Simulation summary

bare Cu(100), S atom (in F3S, which has no bond to the surface; bonded to 3 F) of reacted SF6 (split into F3S (with no bond to the surface) and 3 × F (on Cu)), coverage 0.99 per nm² | r²SCAN ΔSCF on r²SCAN+rVV10 geometries (remark: not checked against measurements; other products may be lower) | initial-state S 2p3/2 binding energy shift (vs. S bound to 6 F in gaseous SF<sub>6</sub>, work function of the adsorbate-free surface added) -2.97 eV